CoPtCu4 [P-3m1], (10-10) surface, 6.7 Å film / LDA / work function: 4.9 eV
Sr2MgAg [Fm-3m], La substituting for Sr, 1 in 16 / r2SCAN / density of states within about 0.4 eV of the Fermi level: 0.792 states/eV per atom
MnCu4In [P63mc] / PBEsol / energy of formation: 0.1 eV per atom
orthorhombic In5Ga2P2As5 [Imm2, #44], neutral As-on-In antisite defect (As_In) (next to 3 As and 1 P), 28-atom supercell, referenced to the pure elements / HSE06 (remark: doubtful: it includes the strain energy of another functional's geometry) / defect formation energy: 2.2 eV